Calculated properties

Compound & Symmetry & System & Functional & Direction-averaged surface stress (tensile positive) [N/m] \\
\hline
Hg2Cd & I4/mmm & (101) surface, ending in Hg over Cd & DFT (r2SCAN) & 0.4 \\
GeS (103) surface & Pmma & top layer S, then Ge, S and Ge & r2SCAN+rVV10 & 0.0 \\
Ge₂AsTe₄ (201̄) surface & C2/m & top layer Te, then Ge & r2SCAN+rVV10 & 0.1 \\
β-ZnMoO₄ (001) surface & - & top layer O, then O and ZnMo & DFT (r2SCAN) & -0.3 \\
titanium oxide (Ti₃O₅) & C2/m & (001) facet, top layer O, then Ti & r2SCAN+U & -0.3 \\
HfTi5C5 & C2/m & (010) surface, ending in HfTi5C5 over HfTi5C5 & DFT (r2SCAN) & 3.0 \\
antiperovskite La₃AlC (110) surface & - & top layer half a layer of La, then LaAlC & DFT (r2SCAN) & 1.2 \\
palladium aluminum silicide (Pd₅AlSi) & P4/mmm & (101) facet, top layer half a layer of Pd, then Pd and Pd & DFT (r2SCAN) & 1.8 \\